Calculations on a thin film exposing the (10-10) face of CaHgSn (thickness ≈ 8 Å, Ag substituted for the outermost Hg) with HISS+SOC yield a density of states within about 0.2 eV of the Fermi level of 0.354 states/eV per atom.